Q: What does r2SCAN+rVV10 give for a substrate-free TiO2 film (tetragonal rutile, P42/mnm) with (001) orientation and 10 layers of cations (2×2 cell, on both faces each of 4 O replaced by 2 F, 84 Å² cell) (remark: not checked against measurements)?
A: The mean QTAIM charge of the cations in cation plane 1 from the surface (top and bottom averaged) is 2.35 e, the mean QTAIM charge of the cations in cation plane 2 from the surface (top and bottom averaged) is 2.37 e, the mean QTAIM charge of the cations in cation plane 3 from the surface (top and bottom averaged) is 2.35 e, the mean QTAIM charge of the cations in cation plane 4 from the surface (top and bottom averaged) is 2.36 e and the mean QTAIM charge of the cations in cation plane 5 from the surface (top and bottom averaged) is 2.36 e.

Task: estimate the r2SCAN+rVV10 result for a free-standing α-PbO2-type (Pbcn) GeO2(110) slab with 4 cation layers (hkl in the 4.3 × 5.3 × 4.8 Å cell setting, 2 H2O/33 Å² adsorbed on each face) (remark: not checked against measurements).
Answer: mean QTAIM charge of the cations in cation plane 1 from the surface (top and bottom averaged) 2.57 e and mean QTAIM charge of the cations in cation plane 2 from the surface (top and bottom averaged) 2.59 e

Task: estimate the r2SCAN+rVV10 result for a freestanding ZrO2 membrane with (101) faces and 5 cation layers, derived from the polar oIII polymorph (Pca2_1) (bare slab, polar direction along c) (remark: not checked against measurements; it may have no barrier to the lower form; only metastable).
Answer: mean cation Bader charge QB in cation layer 1 from the positively polarised surface 2.58 e, mean cation Bader charge QB in cation layer 2 from the positively polarised surface 2.65 e, mean cation Bader charge QB in cation layer 3 from the positively polarised surface 2.67 e, mean cation Bader charge QB in cation layer 4 from the positively polarised surface 2.67 e and mean cation Bader charge QB in cation layer 5 from the positively polarised surface 2.60 e

Task: estimate the r2SCAN+rVV10 result for a nonpolar o-phase (Pbcn) Hf0.5Zr0.5O2 (111) film with 5 layers of metal ions and vacuum on both sides (planes indexed in a 4.9 × 5.7 × 5.2 Å lattice, alternating hafnium and zirconium planes, 2 F replacing oxygen at each of 2 site(s) per 48 Å² per face) (remark: not checked against measurements).
Answer: average net cation charge from Bader analysis in cation layer 1, counted from the termination with the higher vacuum level 2.70 e, average net cation charge from Bader analysis in cation layer 2, counted from the termination with the higher vacuum level 2.68 e, average net cation charge from Bader analysis in cation layer 3, counted from the termination with the higher vacuum level 2.68 e, average net cation charge from Bader analysis in cation layer 4, counted from the termination with the higher vacuum level 2.68 e and average net cation charge from Bader analysis in cation layer 5, counted from the termination with the higher vacuum level 2.70 e

Q: What does r2SCAN+rVV10 give for a free-standing (100) film of 6 cation layers cut from cubic (Fm-3m) HfO2 (with 1 H2O taken up on each face per 25 Å² cell) (remark: not checked against measurements; the film left that phase as it relaxed, and what it became depends on the search)?
A: The mean QTAIM charge of the cations in cation plane 1 from the surface (top and bottom averaged) is 2.64 e, the mean QTAIM charge of the cations in cation plane 2 from the surface (top and bottom averaged) is 2.66 e and the mean QTAIM charge of the cations in cation plane 3 from the surface (top and bottom averaged) is 2.66 e.

Q: What does r2SCAN+rVV10 give for a free-standing (111) film of 5 cation layers cut from cubic (fluorite, Fm-3m) CeO2 (with 1 × (3 O replaced by 2 N) on each face per 51 Å² cell) (remark: not checked against measurements)?
A: The mean QTAIM charge of the cations in cation plane 1 from the surface (top and bottom averaged) is 2.25 e, the mean QTAIM charge of the cations in cation plane 2 from the surface (top and bottom averaged) is 2.35 e and the mean QTAIM charge of the cations in cation plane 3 from the surface (top and bottom averaged) is 2.39 e.